{"formula": "cinnabar-type mercury telluride(10-10) surface", "case": "14.9 Å film", "xc": "HSE06@PBE", "IP [eV]": 5.55, "measured": "HgTe (F-43m): ionisation energy 5.5 eV (photoelectric threshold)"}
{"formula": "lanthanum lutetium oxide (LaLuO3)", "sg": "P3m1", "case": "(11-20) slab, 5.6 Å film", "xc": "PBE+D3", "IP [eV]": 3.95}
{"formula": "PbF2", "sg": "P212121", "case": "(001) surface, 16.1 Å film", "xc": "PW91", "IP [eV]": 6.27}
{"formula": "ZrSSe", "sg": "P-3m1", "case": "freestanding sheet, 3 layers", "xc": "LDA", "remark": "doubtful", "IP [eV]": 5.91}